We ran r²SCAN+rVV10 on TmErGeI2 (R3m) and found that its layer strain when freed is 0.0 %, its layer spacing in the crystal is 10.45 Å and its shortest contact between layers is 4.21 Å.
When the (1 1 -1) face of Ba(BF4)2 (barium tetrafluoroborate) (C2/m) (terminated by 2 F, with F beneath, from the bulk band edges) is calculated with HSE06, the electron affinity is 0.3 eV.
We ran r2SCAN on the (0 1 1) face of Ca2Pt2ZnAl intermetallic (Ibam) (Pt-terminated, with Ca beneath) and found that its work function is 3.5 eV.
We ran r2SCAN on the (1 0 0) face of strontium platinum zirconium oxide Sr4PtZr3O12 (P-1) (O-terminated, with O and O beneath) and found that its mean surface energy is 1.46 J/m², its filled surface states above valence top is 0.25 eV, its empty surface states below conduction bottom is 0.97 eV and its mean tensile surface stress averaged over directions is 0.9 N/m.